Computed values

formula & symmetry & system & functional & remark & result \\
\hline
Ti & P63/mmc & N trapped at a vacancy, N next to 6 Ti, including the vacancy's formation, N taken from N2 gas & PBEsol on rescaled r2SCAN geometries & not checked against measurements; a site further from the vacancy may bind it more & solution energy E_sol excluding zero-point energy -1.84 eV; ΔE_sol (with r2SCAN ZPE correction) -1.81 eV \\
Ru segregated at the Σ5 (210)[001] symmetric tilt grain boundary in fcc Cu & - & one solute per 0.86 nm² of boundary area & DFT (r2SCAN) & only its sign was checked against measurements & Rice-Wang change in work of separation per solute atom, solute at its most stable site on either fracture surface (negative if embrittling) -0.04 eV; ΔW_sep per unit area with the solute on its preferred fracture surface, at the most stable site -0.01 J/m^2 \\
O_Se in freestanding 1L WSe2 (2H phase, biaxial strain ε = −2%) & - & - & dielectric-dependent range-separated hybrid r2SCAN & - & most stable charge state for E_F at midgap 0.00 e; only stable charge state q 0.00 e \\
gas-phase dissociative ionization e⁻ + InMe2 → InMe⁺ + CH3 + 2 e⁻ & - & - & CCSD(T)//ωB97X-D3(BJ) & not checked against measurements & thermochemical threshold E_th(0 K) 8.45 eV \\
amorphous In-Ga-Zn-O (In:Ga:Zn = 2:1:3) & - & O atom (bonded to 1 In and 3 Zn at 1.97 to 2.14 Å), undefected host, quenched structure no. 1 & DFT (r2SCAN) & such values missed their lab check; a learned potential made the glass & C_Q (e²qQ/h) of ¹⁷O -2.51 MHz; quadrupolar asymmetry 0.30 \\
HexSH adsorbed on bare Mo(110) & - & coverage 0.89 per nm², intact & r2SCAN+rVV10 & at best metastable, as a reacted form is lower in r2SCAN+rVV10 & Bader charge on the adsorbate (net, positive for electron loss) -0.29 e; work function change upon adsorption -1.22 eV \\
gas-phase ligand exchange Ni(acac)2 + AlCl3 → Ni(acac)Cl + Al(acac)Cl2 & - & acac: acetylacetonate & ωB97X-D3(BJ) & - & Ni-Cl bond length in the first product (bond formed by the reaction) 2.12 Å; MBO of the newly formed Ni–Cl bond in product 1 1.01; q_Hirshfeld(Ni) in product 1 0.41 e; d(Al–O) of the new bond in the second product 1.80 Å; Mayer bond order of the new Al-O bond in the second product 1.56; Hirshfeld charge of the aluminum atom in the second product 0.47 e \\
0.25 ML O(hcp)/Ru(0001)-(2×2) & - & Si atom (bonded to 4 Cl) of intact adsorbed SiCl4, θ = 0.99 nm⁻² & r2SCAN ΔSCF on r2SCAN+rVV10 geometries & its lab check passed, but had no case like this; at best metastable, as a reacted form is lower & E_B(Si 2p3/2) (E_F = 0, calibrated to one experimental line) 103.43 eV \\
amorphous SiO2 surface bearing 4.1 OH groups per nm² & - & reaction O-H* + MoO2Cl2 → O-MoO2Cl* + HCl at a full inhibitor layer of hexamethyldisilazane (bound by SiMe3(NHSiMe3) + H* → SiC3H9* + SiC3H11N; 2.8 per nm²), 1.45 nm² slab cell, gas phase at 10 Pa & transition-state theory on r2SCAN+rVV10 & not checked against measurements; one patch of a glass that a learned potential made; the slab has a lower form; with estimated vibrations & activation energy of the reaction from the adsorbed state, from the local Arrhenius slope at 400 °C 1.01 eV; log10(A / s⁻¹) for the reaction from the adsorbed state at 400 °C 11.4; log10 of the forward rate constant from the adsorbed state (s⁻¹) at 400 °C 3.9; log10 of the rate constant of the reverse reaction in s⁻¹ at 400 °C 8.2; log10 of the probability of reaction per gas-surface collision at 400 °C -10.5 \\
CHOH(a) → COH(a) + H(a) on the Al-terminated (110) face of Al3Ta & - & - & RPBE//rev-vdW-DF2 & not checked against measurements & reaction energy with each species adsorbed separately 0.63 eV \\
amorphous indium-gallium oxide (1:5 In:Ga) & - & O atom (bonded to 2 Ga; to 1 In and 2 Ga without the defect; 2.36 Å from the defect) at an O vacancy (charge +2; the missing O was bonded to 3 Ga; nearest metals Ga at 2.0 Å, Ga at 2.2 Å, Ga at 2.3 Å, Ga at 3.2 Å and Ga at 3.9 Å) & HSE06 on r2SCAN geometries & such values missed their lab check; a learned potential made the glass & C_Q (e²qQ/h) of ¹⁷O -6.12 MHz \\
gas-phase reaction Si(CH3)3(N(CH3)2) + Si(O)(OSiH3)3 → Si(CH2)(CH3)2(N(CH3)2) + Si(OH)(OSiH3)3 & - & second reactant: a molecular model of a non-bridging oxygen, which is an Si-O radical; surface modeled: silica & PBE0-D3(BJ)//ωB97X-D3(BJ) & not checked against measurements & enthalpy of reaction at 298 K -84.0 kJ/mol \\
initially bare Si(100), with buckled dimers (p(2×2)), then modified (added F: 3.4 per nm²) & - & recoil ejection of SiF from the surface, kick along the outward normal to the group SiF as a whole, which has 3 Si-Si bonds to the surface and whose Si lies 1.52 Å below the highest atom, 1.18 nm² cell at 0 K, one trajectory after a recoil of 8.549 eV & r2SCAN molecular dynamics & - & maximum pull-back force F_max(SiF) 4.67 eV/Å; outward z-displacement of SiF at the point of maximum force 1.02 Å; θ of ejected SiF (from the normal, on clearing the surface) 45 °; in-plane translational energy of SiF on leaving the surface 0.37 eV; rovibrational kinetic energy of SiF as it clears the surface 0.03 eV; instantaneous kinetic energy of the substrate atoms as the SiF breaks clear 0.82 eV \\
Zr2Zn & I4/mmm & - & optB88-vdW//rev-vdW-DF2 & not checked against measurements; has imaginary modes & Δ_fH at T = 298 K within the harmonic approximation -0.186 eV atom⁻¹ \\
gaseous MnI(CO)5 & - & name: pentacarbonyliodomanganese & r2SCAN-D4//ωB97X-D3(BJ) & not checked against measurements; probably a little low, as the bonds to iodine come out too short & anion VDE 2.41 eV \\
amorphous Si2N2O slab bearing NH2 (1.7 nm⁻²), OH (3.4 nm⁻²) and NH (3.4 nm⁻²) & - & reaction N-H* + GeH4 → N-GeH3* + H2, 1.18 nm² surface unit cell & r2SCAN+rVV10 & one patch of a glass that a learned potential made; the slab has a lower form & H-H separation at the saddle point (bond formed in the reaction) 1.82 Å; d_TS(Ge–N) of the bond formed in the reaction 1.99 Å; N–H separation at the saddle point for the bond that breaks 1.04 Å; Ge–H separation at the saddle point for the bond that breaks 2.28 Å; TS imaginary frequency (lower bound) 375 1/cm \\